DFT results

crystal & space group & system & method & remark & result & observed \\
\hline
ordered Ga$_{0.625}$Al$_{0.375}$Te$_{0.375}$Se$_{0.625}$ & P3m1 & +3.6% [11$\bar{2}$0]/[1$\bar{1}$00] shear strain & rev-vdW-DF2 & - & strain energy per atom 3.342 meV atom⁻¹; shearing stress (τ) 1.085 GPa & - \\
HfSe3 & P21/m & - & TASK & - & strong optical absorption onset E$_{onset}$ at 10 μm⁻¹ 2.280 eV; power reflection coefficient at 589 nm 29.67 %; optical constant n at 589 nm 3.373; extinction coefficient k at 589 nm 0.245; optical constant n at 193 nm 2.289; extinction coefficient k at 193 nm 1.759 & - \\
HfPTi & P$\bar{6}$2m & - & GGA-PBEsol & - & power reflection coefficient at 589 nm 58.91 %; optical constant n at 589 nm 2.769; optical constant n at 193 nm 2.131; extinction coefficient k at 193 nm 2.109 & - \\
Mn$_{3}$RhTi$_{4}$ & P4/mmm & uniaxial strain ε = -3% along [110] & GGA-PBEsol & - & computed band-gap energy 0.00 eV & - \\
ordered CuIn$_{0.5}$Al$_{0.5}$Se$_{2}$ & C2 & - & HSE06 & - & median optical transition energy 5.769 eV & - \\
SnH3Br & Pmn21 & - & r2SCAN+D3(BJ) & - & V/N 18.9 Å3/atom & - \\
KSe$_{6}$U$_{2}$ & Immm & - & HISS & - & computed band-gap energy 0.00 eV & - \\
Ir2I5Br & Cm, #8 & - & rev-vdW-DF2 & - & V/N 32.9 Å3/atom & - \\
Cu5Au5Sn2 & P2 & at 2.5 GPa & HSE06 & - & near-Fermi-level density of states (DOS, window half-width ≈ 0.4 eV) 0.230 states/eV per atom & - \\
As$_{2}$Cs$_{3}$In$_{3}$ & R$\bar{3}$m & - & r²SCAN & - & density 5.257 g/cc; mean nearest-neighbor separation 3.237 Å; lattice parameter along the a axis 6.137 Å; c-axis length 25.94 Å; avg. NN distance at the In site (2 neighbors) 2.966 Å & - \\
PtSe$_{8}$Sn$_{2}$Ti & Cm & - & HSE06 & - & computed band-gap energy 0.00 eV & - \\
K3NiO2 & P42/mnm & -2% biaxial strain in the (110) plane & GGA-PBEsol & - & magnetic moment per atom 0.17 Bohr magnetons per atom & - \\
W2N & P-31m & on the lattice of Cr2N & OFR2 & - & computed band-gap energy 0.00 eV & - \\
GaO$_{4}$V & C2/m & - & PET-OMat-S (machine-learned potential) & - & VRH shear modulus G 51.19 GPa; polycrystalline Young's modulus (Hill) 135.4 GPa; isotropic Poisson ratio (VRH) 0.323; longitudinal sound speed in the polycrystalline material 6.742 km s⁻¹; aggregate shear-wave velocity V$_{S}$ 3.449 km s⁻¹; Debye temperature Θ$_{D}$ from the average sound velocity 504.2 K & - \\
MoPd3 & P63/mmc & - & vdW-DF3-opt1 & - & V/N 14.8 Å3/atom & - \\
CuMg$_{4}$Pd$_{3}$ & Cmmm & - & HSE06 & - & computed band-gap energy 0.00 eV & - \\
BaSrLi2S2F2 & P4mm & - & GGA-PBEsol & - & C$_{33}$ 69.19 GPa; C$_{44}$ 33.32 GPa; isotropic Poisson ratio (VRH) 0.254; longitudinal sound speed in the polycrystalline material 4.858 km s⁻¹; aggregate shear-wave velocity V$_{S}$ 2.791 km s⁻¹; Debye temperature Θ$_{D}$ from the average sound velocity 350.6 K & - \\
Tl2MnSiS4 & I-42m & - & r2SCAN+rVV10 & doubtful & hole effective mass m$_{h}$* harmonically averaged over directions 2.260 m0 & - \\
Ta2Mn4FeIr & Pm & - & MACE-MPA-0 (machine-learned potential) & not the ground state & V/N 13.7 Å3/atom & - \\
H$_{6}$PdRb$_{2}$ & Fm$\bar{3}$m & - & GGA-PBEsol & - & lowest optical phonon frequency at Γ (imaginary shown as negative) 74.94 1/cm & - \\
tetragonal BaMoO$_{4}$ & - & uniaxial strain ε = +1.5% along [100] & vdW-DF2 & - & computed smallest direct gap 4.044 eV & unstrained BaMoO4 (scheelite, I41/a): optical gap = 4.5 eV (powder, ball-milled 5 h at 500 rpm, crystallite size 24 nm, UV-Vis absorption) \\
B2 VRu & Pm-3m & started as CsCl type & GGA-PBEsol & - & near-Fermi-level density of states (DOS, window half-width ≈ 0.2 eV) 1.610 states/eV per atom; average Fermi velocity 3.075 10⁵ m/s; VRH shear modulus G 84.92 GPa; polycrystalline Young's modulus (Hill) 231.1 GPa; C$_{11}$ 355.2 GPa; C$_{12}$ 236.6 GPa & - \\
ordered Cd$_{0.5}$Zn$_{0.5}$PbO$_{2}$ & Imm2 & at 5 GPa & LDA & - & hole effective mass m$_{h}$* harmonically averaged over directions 0.866 m0 & - \\
As$_{3}$In$_{4}$N & P3m1 & uniaxial strain ε = +2% along [0001] & GGA-PBEsol & - & near-Fermi-level density of states (DOS, window half-width ≈ 0.2 eV) 0.120 states/eV per atom; strain energy per atom 2.987 meV atom⁻¹; uniaxial normal stress (compression negative) 1.886 GPa & - \\